{"formula": "Ta2CoAl3", "sg": "R-3m", "xc": "DFT-LDA", "D(E) averaged from about 0.2 eV below to about 0.2 eV above EF [states/eV per atom]": 0.771}
{"formula": "Sn₇C", "sg": "No. 6", "xc": "SCAN", "D(E) averaged from about 0.2 eV below to about 0.2 eV above EF [states/eV per atom]": 0.209}
{"formula": "HfVTi₂N₄", "sg": "No. 47", "xc": "r²SCAN+D3(BJ)-ATM", "D(E) averaged from about 0.2 eV below to about 0.2 eV above EF [states/eV per atom]": 0.460}
{"formula": "Ni₃Sn", "sg": "No. 194", "xc": "DFT (PBEsol)", "D(E) averaged from about 0.2 eV below to about 0.2 eV above EF [states/eV per atom]": 0.599}